DFT (PBEsol) run on tetragonal CaOs2Si2 (space group #139) finished: logarithmic average phonon frequency ω_log = 17.3 meV, product λ⟨ω²⟩ of EPC constant and mean square phonon frequency = 152 meV²
DFT (PBEsol) run on cubic LaIn3 (space group #221) finished: logarithmic average phonon frequency ω_log = 10.2 meV, intrinsic London penetration depth = 41 nm, coherence length ξ of the defect-free superconductor = 1195 nm, product λ⟨ω²⟩ of EPC constant and mean square phonon frequency = 65 meV²